Computed values

crystal & symmetry & system & method & remark & thermoelectric power at 600 K and a carrier density of 1e+18 cm⁻³ [μV K⁻¹] & thermoelectric power at 600 K and a carrier density of 1e+19 cm⁻³ [μV K⁻¹] & thermoelectric power at 600 K and a carrier density of 1e+20 cm⁻³ [μV K⁻¹] & thermoelectric power at 600 K and a carrier density of 1e+21 cm⁻³ [μV K⁻¹] \\
\hline
HgO & P3_221 & electrons in the conduction band & HSE06 with spin–orbit coupling & - & -620 & -422 & -224 & -56 \\
Sb3AsS6 & Pmc2_1 & electrons in the conduction band & r²SCAN with spin–orbit coupling & The undoped crystal's own electrons and holes change the coefficient by 10 μV/K or more up to 10¹⁸ per cm³ at 900 K, and the second set's often at heavier doping and lower temperature too. Those values hang on the gap, and on giving electrons and holes the same relaxation time. r2SCAN usually makes a gap too narrow. HSE06 gives these bands a gap of 1.42 eV & -539 & -342 & -162 & -43 \\